Computed values

HSE06 run on Nb5Ni, thin (010)-oriented layer, ~13 Å thick ({110} of the parent cubic lattice), outermost Nb replaced by Ti finished: calculated band gap = 0.00 eV
vdW-DF2 run on Cd2HgS3 in Cmc21, (010) surface, 3.6 Å film (remark: doubtful: it includes the strain energy of another functional's geometry) finished: surface energy = 0.33 J/m²